Computed values

At the r²SCAN level, HfTiN2O (space group I4mm) (+1.6% biaxial strain in the (110) plane) shows a lowest optical phonon frequency at Γ (imaginary shown as negative) of 170.2 1/cm, an average ε∞ of 6.305 and a polarization-averaged long-wavelength refractive index of 2.511.

According to r²SCAN, CoNi2Ga3 (space group P4/mmm) (at 6 GPa) has a cell length a of 2.787 Å, a unit-cell edge length c of 8.831 Å, a density ρ of 9.330 g/cm³, a mean nearest-neighbour distance of 2.455 Å, a shortest Co–neighbor distance in the first coordination shell of 2.449 Å and a longest center-to-vertex distance in the Co coordination polyhedron of 2.449 Å.